First-principles data

- tetragonal Ba₄FeMo₃O₁₆ (P4̄): r2SCAN+U density ρ 4.81 g cm⁻³, decomposition energy (negative if stable) 49 meV atom⁻¹
- orthorhombic KTe₃YZn (Cmcm): r2SCAN+rVV10 density ρ 4.92 g cm⁻³, decomposition energy (negative if stable) 15 meV atom⁻¹, cohesion energy 3.68 eV per atom
- rhombohedral NiTiO₃ (nickel titanate) (R3c): r2SCAN+U density ρ 5.08 g cm⁻³, decomposition energy (negative if stable) 10 meV atom⁻¹; vs lab value: NiTiO3 (R-3): density = 5.08 g/cm³
- cubic Ca₃S₄Sn (Pm3̄m): r²SCAN density ρ 3.25 g cm⁻³, decomposition energy (negative if stable) 26 meV atom⁻¹, cohesion energy 4.61 eV per atom
- triclinic Cl₄H₂K₆O₁₂Pt₂S₃Se (P1): r²SCAN density ρ 3.34 g cm⁻³, decomposition energy (negative if stable) 110 meV atom⁻¹, cohesion energy 3.92 eV per atom
- orthorhombic ZrAl₂ (zirconium dialuminide) (Cmmm): r²SCAN density ρ 4.47 g cm⁻³, decomposition energy (negative if stable) 50 meV atom⁻¹, DOS at the Fermi level 0.29 per eV per atom; vs lab value: ZrAl2 (C14, MgZn2 type Laves phase, P63/mmc): density = 4.56 g/cm³ (calculated from X-ray cell)
- tetragonal Ga₂Ni (I4/mmm): r²SCAN density ρ 7.54 g cm⁻³, decomposition energy (negative if stable) 16 meV atom⁻¹, cohesion energy 3.79 eV per atom, DOS at the Fermi level 0.29 per eV per atom
- YBiSeS2 (R3m): rev-vdW-DF2 density ρ 5.56 g cm⁻³, decomposition energy (negative if stable) 58 meV atom⁻¹
- monoclinic AuO₄V (C2/c): r²SCAN density ρ 6.93 g cm⁻³, decomposition energy (negative if stable) 8 meV atom⁻¹, cohesion energy 4.74 eV per atom
- tetragonal O₆Sn₄Ti (P4̄2₁c): r²SCAN density ρ 4.74 g cm⁻³, decomposition energy (negative if stable) 42 meV atom⁻¹, cohesion energy 5.05 eV per atom
- Rb2Ba22Si8O39 (P4/m): r²SCAN density ρ 5.53 g cm⁻³, decomposition energy (negative if stable) 19 meV atom⁻¹, cohesion energy 5.82 eV per atom
- CsAgSn15Te15 (P1): r2SCAN+rVV10 density ρ 6.31 g cm⁻³, cohesion energy 3.20 eV per atom
- rhombohedral HfMg₂N₄Zr (R3̄m): r²SCAN density ρ 6.85 g cm⁻³, decomposition energy (negative if stable) 13 meV atom⁻¹, cohesion energy 5.96 eV per atom
- rhombohedral InLaTe₂ (R3̄m): r2SCAN+rVV10 density ρ 5.79 g cm⁻³, decomposition energy (negative if stable) 113 meV atom⁻¹, cohesion energy 4.19 eV per atom
- trigonal AlB₂₆C₆MgN₂₀Na (P312): r²SCAN density ρ 2.28 g cm⁻³, decomposition energy (negative if stable) 93 meV atom⁻¹, cohesion energy 6.58 eV per atom
- cubic AcLi₃N₂ (Ia3̄): r²SCAN density ρ 5.43 g cm⁻³, decomposition energy (negative if stable) 12 meV atom⁻¹, cohesion energy 3.69 eV per atom
- NiCu2In4Sn2 (P-3m1): GGA-PBEsol density ρ 8.04 g cm⁻³, decomposition energy (negative if stable) 7 meV atom⁻¹, DOS at the Fermi level 0.38 per eV per atom
- triclinic AuBa₂₄In₁₆P₃₁ (P1): r²SCAN density ρ 4.75 g cm⁻³, decomposition energy (negative if stable) 14 meV atom⁻¹
- OsBr3 (P63/mcm): r2SCAN+D3 density ρ 6.71 g cm⁻³, decomposition energy (negative if stable) 58 meV atom⁻¹, DOS at the Fermi level 0.65 per eV per atom
- orthorhombic MoO₃ (molybdenum trioxide) (Pna2₁): r2SCAN+U density ρ 4.20 g cm⁻³, decomposition energy (negative if stable) 11 meV atom⁻¹; vs lab value: MoO3 (Pnma): density = 4.69 g/cm³ (298 K)
- trigonal GaLiMgPt (P3̄m1): GGA-PBEsol density ρ 7.52 g cm⁻³, decomposition energy (negative if stable) 45 meV atom⁻¹, DOS at the Fermi level 0.38 per eV per atom
- orthorhombic KLaO₄Si (Pnma): r²SCAN density ρ 4.61 g cm⁻³, cohesion energy 6.17 eV per atom
- monoclinic Cu₃Hf₂NaO₆ (C2/m): optB86b-vdW density ρ 6.76 g cm⁻³, decomposition energy (negative if stable) 36 meV atom⁻¹
- monoclinic Cs₂HfO₄ (C2/c): r²SCAN density ρ 6.06 g cm⁻³, cohesion energy 5.07 eV per atom